Simulation summary

Cu<sub>5</sub>Pd<sub>5</sub>Y<sub>2</sub> (space group No. 47), nickel on the palladium site (NiPd) (next to 4 Cu, 5 Pd and 3 Y), 1 in 10 by r2SCAN+rVV10 => substitution energy E<sub>sub</sub> 0.70 eV
Au<sub>2</sub>Zr<sub>3</sub>Hf (space group No. 99), (110) surface, 9.2 Å film by LDA (remark: doubtful: it includes the strain energy of another functional's geometry) => surface formation energy 2.14 J/m²
rock-salt SrO (space group Fm-3m), Ca substituting for Sr, 1 in 16 by SevenNet-l3i5 (machine-learned potential) => substitution energy E<sub>sub</sub> -0.24 eV
WMoS<sub>2</sub>Se<sub>2</sub> (space group No. 10) by rev-vdW-DF2 => bulk elastic modulus 53 GPa
Ta2IrAl3 (space group P63/mmc), (10-10) surface, 13.3 Å film by HSE06 (remark: doubtful: it includes the strain energy of another functional's geometry) => surface formation energy 2.03 J/m²
MnSrCs<sub>2</sub>Br<sub>6</sub> (space group No. 164), (10-10) surface, 20.0 Å film by r2SCAN+rVV10 => surface formation energy 0.15 J/m²
ZnCu<sub>2</sub>Au (space group No. 139) by rMS-RPBEl (remark: doubtful: it includes the strain energy of another functional's geometry) => E<sub>form</sub> -0.14 eV per atom
In<sub>3</sub>RhMg<sub>2</sub> (space group No. 51), neutral magnesium on the indium site (MgIn) (8-fold site), 24-atom cell by SCAN => D(E) averaged from about 0.4 eV below to about 0.4 eV above E<sub>F</sub> 0.358 states/eV per atom
NaKGe<sub>2</sub>As<sub>2</sub>, film with its surfaces parallel to the (11-20) planes, about 8 Å thick by HSE06 => E<sub>vac</sub> − E<sub>CBM</sub> 2.49 eV
Nb8Fe (space group Fmmm), (001) surface, 13.6 Å film by HSEsol (remark: doubtful: it includes the strain energy of another functional's geometry) => surface formation energy 2.61 J/m²
Al<sub>3</sub>Ga<sub>3</sub>PAs<sub>5</sub> (space group No. 6), neutral aluminum self-interstitial (Al<sub>i</sub>), 24-atom cell by r2SCAN => largest atomic shift in the host crystal 2.389 Å
Al<sub>7</sub>As<sub>5</sub>Sb<sub>2</sub> (space group No. 119) by r2SCAN => a-axis lattice constant 4.119 Å, c-axis lattice parameter 40.69 Å